First-principles data

adsorbate-free Mo(110), Ge atom (in GeH; bonded to H, and to 4 Mo of the surface) of reacted GeH4 (split into GeH (on Mo) and 3 × H (on Mo)), coverage 0.89 per nm² by r2SCAN ΔSCF on r2SCAN+rVV10 geometries (remark: its lab check passed, but had no case like this; a 3p hole stands in for the 3d one; other products may be lower) -> core-level Ge 3d5/2 binding energy (from the Fermi level, calibrated to one measured line) 28.39 eV
H-terminated Si(111) (one H per top Si atom) with 2.6 H per nm² replaced by Br, reaction H(surface) + 1/2 Br2(g) → Br(surface) + 1/2 H2(g), 1.15 nm² cell by rev-vdW-DF2//r2SCAN+rVV10 (remark: r2SCAN+rVV10 missed its lab check on metals) -> mean reaction energy (from zero up to this coverage) -1.40 eV
Rh(C2H4)F5(a) → RhF5(a) + C2H4(a), RhAl(110), Al/Rh termination by rev-vdW-DF2 (remark: this method missed its lab check; only an estimate, as no saddle converged; further bonds break past the saddle) -> activation barrier from the adsorbed reactant 1.09 eV
bare W(110), reaction PC4H11O3* → PC4H10O2* + HO* at a full inhibitor layer of butylphosphonic acid (bound by BuPO3H2 → PC4H10O3* + ½ H2; 5.4 per nm²), 1.48 nm² cell by rev-vdW-DF2//r2SCAN+rVV10 (remark: r2SCAN+rVV10 missed its lab check on layers' densities and losses; other bonds change too; the initial surface has a lower form; the products may lie far above their lowest places) -> reaction energy (to the adsorbed products) -0.10 eV